Crystal, Space group, Theory, Result
CsPO2F2, "Pnma, No. 62", r²SCAN, ⟨V_Bader⟩(Cs) 36.4 Å³; ⟨V_Bader⟩(P) 3.1 Å³; ⟨V_Bader⟩(O) 20.0 Å³; ⟨V_Bader⟩(F) 17.1 Å³
AgC3N2H6S, "P-1, No. 2", r2SCAN+rVV10, effective mass of electrons 1.10 m0
BaTi8O16, "I-4, No. 82", r2SCAN+U, m_e* along c 1.6 m0
Na2Mg2AsP, "P4mm, No. 99", r²SCAN, formation energy relative to the convex hull 5 meV atom⁻¹; cohesive energy (E_coh) 2.75 eV atom⁻¹; density 2.51 g cm⁻³